{"compound": "ordered W0.5Mo0.5Se2", "space_group": "P-6m2", "system": "-1.2% biaxial strain in the (0001) plane", "method": "PET-OMAD-S+D3(BJ) (machine-learned potential)", "lowest optical phonon frequency at Γ (imaginary shown as negative) [cm^-1]": 31.03}
{"compound": "ordered In0.25Ga0.75Se", "space_group": "P3m1", "method": "DFT-PBEsol", "calculated VBM–CBM gap [eV]": 0.5}
{"compound": "Y4O4SeTe", "space_group": "C2/m", "method": "DFT-PBEsol", "remark": "doubtful: it includes the strain energy of another functional's geometry", "ΔEf [eV per atom]": -3.1}
{"compound": "S2Te2VW", "space_group": "P3m1", "system": "+1.5% biaxial strain in the (0001) plane", "method": "PBE+D3(BJ)", "atomic volume [Å3/atom]": 21}